Calculated properties

Hf2ZrS3Se3 [No. 156] ((0001) in-plane biaxial strain of +1.5%) was studied in rev-vdW-DF2, where its electron effective mass m* equals 0.49 m_e.